Task: estimate the r2SCAN result for LuBiO3 (space group Pnma).
Answer: vibrational free energy at 50 K 49 meV atom⁻¹, vibrational free energy at 100 K 46 meV atom⁻¹, vibrational free energy at 200 K 31 meV atom⁻¹, vibrational free energy at 298 K 8 meV atom⁻¹, vibrational free energy at 600 K -104 meV atom⁻¹ and vibrational free energy at 1000 K -309 meV atom⁻¹

Task: estimate the r2SCAN+rVV10 result for BaSrMgS3 (space group Pnma).
Answer: vibrational free energy at 50 K 34 meV atom⁻¹, vibrational free energy at 100 K 30 meV atom⁻¹, vibrational free energy at 200 K 12 meV atom⁻¹, vibrational free energy at 298 K -17 meV atom⁻¹, vibrational free energy at 600 K -148 meV atom⁻¹ and vibrational free energy at 1000 K -380 meV atom⁻¹

Q: What does r2SCAN give for EuCuO2 (space group R-3m)?
A: The vibrational free energy at 50 K is 50 meV atom⁻¹, the vibrational free energy at 100 K is 47 meV atom⁻¹, the vibrational free energy at 200 K is 32 meV atom⁻¹, the vibrational free energy at 298 K is 8 meV atom⁻¹, the vibrational free energy at 600 K is -104 meV atom⁻¹ and the vibrational free energy at 1000 K is -310 meV atom⁻¹.

Q: What does r2SCAN give for AuInO2 (space group R-3m)?
A: The vibrational free energy at 50 K is 53 meV atom⁻¹, the vibrational free energy at 100 K is 50 meV atom⁻¹, the vibrational free energy at 200 K is 35 meV atom⁻¹, the vibrational free energy at 298 K is 11 meV atom⁻¹, the vibrational free energy at 600 K is -99 meV atom⁻¹ and the vibrational free energy at 1000 K is -301 meV atom⁻¹.